Simulation summary

| Compound | Space group | System | Theory | Remark | Result | measured |
|---|---|---|---|---|---|---|
| Sr<sub>2</sub>PtZn<sub>3</sub> | R-3m | - | MACE-MPA-0 (machine-learned potential) | - | C44 23.87 GPa; ν<sub>VRH</sub> 0.316; longitudinal sound speed in the polycrystalline material 3.322 km s⁻¹; aggregate shear-wave velocity V<sub>S</sub> 1.723 km s⁻¹; Debye temperature (elastic) 207.3 K | - |
| Rb<sub>2</sub>LiYF<sub>6</sub> | Fm-3m | - | N12 | - | static k value 9.8 | - |
| BiAlO3 | Cm | - | r2SCAN+D4 | - | V/N 11.7 Å3/atom | - |
| Cs<sub>3</sub>FBr<sub>2</sub> | P-3m1 | - | r2SCAN | - | E<sub>f</sub> -2.33 eV/atom | - |
| RhPt | Pm-3m | - | optB88-vdW | - | calculated band gap 0.00 eV | - |
| BeNa<sub>2</sub>I<sub>3</sub>Br | Cm | - | PBEsol | - | orientationally averaged effective hole mass (harmonic average) 1.236 m₀; polycrystalline shear modulus in the Voigt-Reuss-Hill approximation 4.50 GPa; aggregate Young's modulus Y (VRH) 11.55 GPa; ν<sub>VRH</sub> 0.284; longitudinal sound speed in the polycrystalline material 2.030 km s⁻¹ | - |
| ordered HgSe<sub>0.5</sub>Te<sub>0.5</sub> | R3m | +3% (11-20) biaxial strain | HSE06 | - | V/N 33.6 Å3/atom | - |
| InAlPSb | R3m | -1.2% axial strain in the [1-100] direction | r2SCAN | - | lattice constant c 42.09 Å; density 4.480 g/cm3; mean nearest-neighbor separation 2.530 Å; shortest Sb–neighbor distance in the first coordination shell 2.624 Å; first-shell Sb bond distance (max.) 2.815 Å; mean transverse strain ε<sub>trans</sub> 0.334 % | - |
| MgAg<sub>2</sub>SnS<sub>4</sub> | P-42m | -1% (001) biaxial strain | r2SCAN | - | V/N 23.7 Å3/atom | - |
| niobium pentoxide | C2/m | +1.6% axial strain in the [100] direction | DD-r2SCANH | - | calculated lowest direct band-gap energy E<sub>dir</sub> 5.261 eV | unstrained Nb2O5 (orthorhombic, Pbam): band gap 3.5 eV |
| scheelite-type strontium tungstate | - | - | PBEsol | - | calculated lowest direct band-gap energy E<sub>dir</sub> 4.342 eV | - |
| MgYNO | Pmc2<sub>1</sub> | - | r2SCAN | - | E<sub>f</sub> -2.35 eV/atom | - |
| NO2 | Im-3 | - | r2SCAN+D3(BJ) | - | wavenumber of the lowest-lying optical phonon at the Brillouin zone centre (negative if imaginary) 61.03 1/cm | - |
| Ti<sub>2</sub>WAl<sub>3</sub> | Cmmm | - | AM05 | doubtful: the average over energy may be far from the value at the Fermi level itself, and can even change the other way | mean density of states in a window of roughly ±0.2 eV centred on E<sub>F</sub> 0.639 states/eV per atom | - |
| AgZn2AlS3O | Cm | - | PBEsol | - | effective mass of electrons 0.19 m₀ | - |
| CuAl<sub>2</sub>AsS<sub>2</sub> | I-4m2 | lattice fixed to that of CuGa<sub>2</sub>AsS<sub>2</sub> | HSE06 | - | wavenumber of the lowest-lying optical phonon at the Brillouin zone centre (negative if imaginary) 80.18 1/cm | - |
| CsK<sub>3</sub>H<sub>4</sub>O<sub>4</sub> | P1 | - | HSE06 | - | calculated band gap 5.26 eV | - |
| AlB<sub>4</sub>N<sub>5</sub> | I-4m2 | -2.25% (001) biaxial strain | PBEsol | without LO-TO splitting | top zone-centre optical mode 1229 1/cm | - |
| Cu<sub>2</sub>MgCl<sub>4</sub> | P-42m | - | r2SCAN | - | wavenumber of the lowest-lying optical phonon at the Brillouin zone centre (negative if imaginary) 41.46 1/cm; average high-frequency dielectric constant 3.318; mean long-wavelength refractive index 1.821; refractive index difference n<sub>e</sub> − n<sub>o</sub> -0.042 | - |
| ScInZr<sub>2</sub>B<sub>4</sub> | Cmmm | - | HSE06 | - | mean density of states in a window of roughly ±0.2 eV centred on E<sub>F</sub> 0.479 states/eV per atom | - |
| Nb<sub>2</sub>CuSi<sub>2</sub> | Immm | - | HSE06 | - | V/N 14.5 Å3/atom | - |
| ordered Mo<sub>0.5</sub>W<sub>0.5</sub>Se<sub>3</sub> | C2/m | - | PET-OMAD-S (machine-learned potential) | - | polycrystalline shear modulus in the Voigt-Reuss-Hill approximation 45.24 GPa; aggregate Young's modulus Y (VRH) 113.0 GPa; maximum phonon frequency at Γ (simulation cell) 264.9 1/cm; alloy formation enthalpy from the Im-3 parent compounds WSe<sub>3</sub> and MoSe<sub>3</sub> 0.362 meV atom⁻¹; ν<sub>VRH</sub> 0.249; longitudinal sound speed in the polycrystalline material 4.320 km s⁻¹ | - |
| Cs2HfCl2I4 | C2/m | - | LDA | - | orientationally averaged effective hole mass (harmonic average) 1.014 m₀ | - |
| MgWS<sub>4</sub> | P2/c | - | PET-MAD-S 1.6 (machine-learned potential) | without LO-TO splitting | top zone-centre optical mode 463 1/cm | - |
| gallium monoxide | Imm2 | +1% axial strain in the [010] direction | GFN1-xTB (tight binding) | - | E<sub>strain</sub> 0.462 meV atom⁻¹; uniaxial normal stress (compression negative) 0.899 GPa | - |
| PdIrGeSi | Cmmm | - | PBEsol | - | V/N 14.5 Å3/atom | - |
| double perovskite MgLa<sub>2</sub>GeO<sub>6</sub> | - | at 15 GPa | r2SCAN | - | V/N 10.9 Å3/atom | - |
| CoPdNi<sub>2</sub>N | P4/mmm | - | r2SCAN | not the ground state; doubtful | E<sub>f</sub> 0.00 eV/atom | - |
| HfZrRu<sub>2</sub>Sn<sub>2</sub> | P-4m2 | - | PET-OMAD-S (machine-learned potential) | - | C44 14.80 GPa; ν<sub>VRH</sub> 0.415; longitudinal sound speed in the polycrystalline material 4.108 km s⁻¹; aggregate shear-wave velocity V<sub>S</sub> 1.562 km s⁻¹; Debye temperature (elastic) 192.6 K | - |
| Sr2SnSiGe | Pm | - | PBEsol | - | mean density of states in a window of roughly ±0.4 eV centred on E<sub>F</sub> 0.398 states/eV per atom; maximum phonon frequency at Γ (simulation cell) 342.9 1/cm; alloy formation enthalpy from the Cmmm parent compounds Sr<sub>2</sub>SnGe<sub>2</sub> and Sr<sub>2</sub>SnSi<sub>2</sub> 3.036 meV atom⁻¹ | - |
| Sr<sub>2</sub>Au<sub>2</sub>SSeF<sub>2</sub> | P4mm | - | SevenNet-l3i5 (machine-learned potential) | - | E<sub>f</sub> -1.85 eV/atom | - |
| molybdenum triboride | R-3m | - | MACE-MPA-0 (machine-learned potential) | - | V/N 9.2 Å3/atom | - |